Calculated properties

Al3 Ni6 Ta2 Ti1 (Immm, orthorhombic)
functional: PBEsol
bulk modulus: 197 GPa

La1 Pt1 (P6₃/mmc, hexagonal)
functional: HSEsol
density of states within about 0.2 eV of the Fermi level: 0.459 states/eV per atom
mean Fermi velocity: 6.488 10⁵ m/s

Mg2AsP7 (P1), -1% biaxial strain in the (001) plane
functional: PBEsol0+SOC
calculated smallest direct gap: 1.732 eV
energy relative to the unstrained cell: 1.511 meV/atom
mean in-plane stress, positive in tension: -1.253 GPa

Ba3 Nb2 O9 Sr1 (P-3m1, trigonal)
functional: r2SCAN+D3(BJ)-ATM
mean electronic relative permittivity: 4.253
long-wavelength refractive index (mean over directions): 2.062
birefringence (extraordinary less ordinary index): -0.077

N2 Ta1 Ti1 (Pmc2₁, orthorhombic)
functional: OFR2
density of states within about 0.2 eV of the Fermi level: 0.427 states/eV per atom

Au3 Ni1 (P4/mmm, tetragonal)
functional: r2SCAN
resistivity times mean free path, ρλ (in the basal plane): 10.48 10⁻¹⁶ Ω m²
resistivity times mean free path, ρλ (along c): 10.16 10⁻¹⁶ Ω m²

Rh2 Ta1 Zn1 (Fm-3m, cubic)
functional: rev-vdW-DF2
volume: 15 Å³ per atom

As2 La1 Ti1 (R-3m, rhombohedral)
functional: optB88-vdW
density of states within about 0.2 eV of the Fermi level: 0.685 states/eV per atom
mean Fermi velocity: 3.301 10⁵ m/s